Formula  Space group  Method  Formation energy per atom [eV/atom]  experimental value
BaMoO4  P3  DFT-r2SCAN  -2.65  BaMoO4 (I41/a): formation enthalpy = -1507.5 kJ/mol (298 K)